Computed values

LiAlSi (space group F-43m), (100) surface plane, terminated by Si over LiAl, from the bulk band edges / HSE06 / electron affinity (EA) 4.54 eV